sodium yttrium bromide in P2₁/c by r2SCAN+rVV10 -> single-crystal elastic constant C46 -0.3 GPa
Y₃Pd₇Ga₄ in C2/m by r2SCAN -> single-crystal elastic constant C44 62.8 GPa, single-crystal elastic constant C55 41.4 GPa, single-crystal elastic constant C66 54.3 GPa, single-crystal elastic constant C15 -10.9 GPa, single-crystal elastic constant C25 1.4 GPa, single-crystal elastic constant C35 10.8 GPa
AuGeTe₃ in C2/m by r2SCAN+rVV10 -> 5d orbital population per Au atom (occupied states) 9.6, Au 5d-band center vs. E_F (occupied states) -4.77 eV, 4s orbital population per Ge atom (occupied states) 1.5, Ge 4s-band center vs. E_F (occupied states) -9.39 eV, 4p orbital population per Ge atom (occupied states) 2.5, 5s orbital population per Te atom (occupied states) 1.9
Sr₆AmO₈ in Fm3̄m by r2SCAN -> m_e* 5.00 m_e